amorphous indium-gallium oxide (1:1 In:Ga), In atom (bonded to 6 O; 3.73 Å from the defect) at an O vacancy holding one H (charge -1; as H on metal; the missing O was bonded to 1 In and 2 Ga; nearest metals Ga at 1.9 Å, Ga at 2.0 Å, In at 2.2 Å, In at 3.1 Å and Ga at 3.2 Å) | HSE06 on r2SCAN geometries (remark: such values missed their lab check, which had only other elements; a learned potential made the glass; it may ionize in a larger cell; metals trap two of the electrons, and in HSE06 such forms are almost never as stable as charge +1) | ¹¹⁵In quadrupolar coupling constant C_Q -169 MHz
gas-phase dissociative electron attachment e⁻ + AsEt2 → AsEt⁻ + C2H5 | PBE0-D3(BJ)//ωB97X-D3(BJ) (remark: not checked against measurements) | thermodynamic energy threshold E$_{thr}$ at 0 K 1.64 eV
SnF$_{2}$⁻ formation by electron attachment to gas-phase SnF$_{2}$I with loss of a neutral iodine atom | ωB97M-V//ωB97X-D3(BJ) (remark: not checked against measurements) | thermodynamic energy threshold E$_{thr}$ at 0 K -0.62 eV
Zn-Sn co-doped wurtzite AlN with 12.5% Zn and 12.5% Sn on the cation sites, stress-free, one quasi-random Al36Zn6Sn6N48 cell | DFT-HSE06 (remark: the same calculation in r2SCAN+rVV10 missed its lab check) | electromechanical coupling coefficient k_t² 6.2 %
Al (Fm-3m), Pd on Al's site at the coherent twin boundary on (111) | PBEsol on rescaled r2SCAN geometries (VASP) (remark: not checked against measurements) | segregation energy at the site closest to the fault plane (negative = bound) 0.017 eV | minimum segregation energy among sites near the fault, negative if attractive -0.021 eV
N_O defect in a-In-Ga-Zn-O with a cation ratio of In:Ga:Zn = 1:4:1, at an O site originally bonded to Ga at 1.81 Å, Ga at 1.93 Å, Ga at 1.94 Å | DFT-r2SCAN (remark: a learned potential made the glass; not checked against measurements, and a related check on crystals missed; a single hole may be bound too weakly; one site in one model; includes a lasting rearrangement of the glass) | effective two-electron correlation energy (U_eff) -0.25 eV
low quartz (silica), C$_{\mathrm{Si}}$–V$_{\mathrm{O}}$ center, charge -1, spin 1/2, about C1 symmetry, nucleus: O with 2 Si at 1.60 to 1.62 Å, 2.81 Å from the atom with the most spin | DFT-HSE06 | p contribution to the site's PAW-sphere spin magnetisation 0.012 electrons
hexagonal gallium nitride (GaN) (P6$_{3}$mc, #186), perfect basal screw dislocation, Burgers vector 1/3⟨11-20⟩, line along ⟨11-20⟩, core structure: shuffle set, in the middle of a six-membered ring, dipole array with cores 16 Å apart | dielectric-dependent r2SCAN hybrid on r2SCAN geometries (remark: not checked against measurements) | dislocation energy per unit length, including core and elastic contributions 1.444 eV/Å
gaseous SiF2Br, name: bromodifluorosilyl radical | r2SCAN-D4//ωB97X-D3(BJ) (remark: not checked against measurements) | vertical IE 9.81 eV | vertical first electron affinity 1.62 eV | adiabatic EA 2.53 eV | anion VDE 3.31 eV
nitrogen incorporated in place of oxygen in an amorphous Ga-Zn-O network (Ga-to-Zn ratio of 1 to 5), at an O site originally bonded to Zn at 1.89 Å, Zn at 1.94 Å, Zn at 1.96 Å, Zn at 2.19 Å | DFT-r2SCAN (remark: a learned potential made the glass; not checked against measurements, and a related check on crystals missed; one site in one model) | O-vacancy filling reaction energy vs. ½N$_{2}$ (q$_{empty}$ = 0, q$_{filled}$ = -1, E$_{F}$ at CBM, favorable below zero) 0.78 eV | O-vacancy filling reaction energy vs. ½N$_{2}$ (q$_{empty}$ = +2, q$_{filled}$ = -1, E$_{F}$ at CBM, favorable below zero) 0.44 eV
amorphous In-Ga oxide (In:Ga = 1:5), O atom (bonded to 2 In and 2 Ga; 2.94 Å from the defect) at an O vacancy holding one H (charge -1; as H on metal; the missing O was bonded to 3 Ga; nearest metals Ga at 1.9 Å, Ga at 2.0 Å, Ga at 2.6 Å, Ga at 3.2 Å and Ga at 3.4 Å) | HSE06 on r2SCAN geometries (remark: such values missed their lab check; a learned potential made the glass; metals trap two of the electrons, and in HSE06 such forms are almost never as stable as charge +1; the sign means little, as η is near 1) | ¹⁷O quadrupole coupling C_Q (eQV_zz/h) -2.19 MHz
Sr:ZrO$_{2}$ in the antipolar Pbca phase, 3.12 cation% Sr, with compensating V_O on 1.56% of O sites, stress-free, one quasi-random Zr31SrO63 cell | r2SCAN+rVV10 (remark: not checked against measurements) | shortest cell edge in the pseudocubic setting 5.038 Å | median of the three pseudocubic lattice parameters 5.111 Å | longest pseudocubic lattice parameter 5.273 Å
bare Ru(0001), bis(ethylcyclopentadienyl)ruthenium adsorbed on a full inhibitor layer of acetylacetone (enol) (bound by Hacac → C5H7O2* + ½ H2; 2.5 per nm²), less one molecule per cell,, 1.57 nm² cell, gas at 10 Pa | transition-state theory on optB88-vdW//r2SCAN+rVV10 (remark: not checked against measurements; with estimated vibrations) | base-10 logarithm of the equilibrium fractional coverage of the intact adsorbate at 250 °C, without reactions -3.6
amorphous In-Ga-Zn-O (In:Ga:Zn = 4:2:3), O atom (bonded to 1 In, 2 Ga and 1 Zn; 3.00 Å from the defect) at an O vacancy (charge +2; the missing O was bonded to 1 In, 1 Ga and 1 Zn; nearest metals Zn at 2.0 Å, Ga at 2.5 Å, In at 2.5 Å, Zn at 3.2 Å and Ga at 3.6 Å) | DFT-r2SCAN (remark: not checked against measurements; a learned potential made the glass; without the cell's charged background, about 0.2 eV higher per unit of positive charge; with the core hole its sign may differ) | initial-state ΔBE(O 1s) vs. the O mean in the defect-free film 0.58 eV | initial-state contribution to the O 1s binding energy shift, referenced to the same atom with no defect present 0.15 eV
clean RuAl(110), Si atom (in C5H16NSi2; bonded to N and 3 C) of reacted SiMe3(NHSiMe3) (split into C5H16NSi2 (on Ru) and CH3 (on Ru)), coverage 1.00 per nm² | r2SCAN on r2SCAN+rVV10 geometries (remark: other products may be lower) | initial-state Bader charge of Si (no core hole) 2.86 e | Si Bader charge (core-hole state, incl. hole charge) 2.11 e | ΔN$_{Bader}$ of the adsorbate (core-hole state minus ground state, overestimates charge transfer) 0.57
amorphous In-Ga-Zn oxide (In:Ga:Zn = 5:1:6), O atom (bonded to 3 In and 1 Zn; 3.46 Å from the defect) at an O vacancy holding two H (charge +2; as one H on metal and a hydroxyl; the missing O was bonded to 1 In, 1 Ga and 1 Zn; nearest metals Zn at 1.7 Å, Ga at 2.0 Å, In at 2.8 Å, Zn at 3.3 Å and Zn at 3.3 Å) | HSE06 on r2SCAN geometries (remark: such values missed their lab check; a learned potential made the glass; the sign means little, as η is near 1) | ¹⁷O quadrupole coupling C_Q (eQV_zz/h) 2.14 MHz